Calculated properties

- monoclinic HfO2 in P2_1/c, No. 14, F on the O site, charge state +1, 3-fold coordinated O site, C1 symmetry: RPBE at r2SCAN's lattice average F–Hf bond length over 2 bonds to the defect F 2.170 Å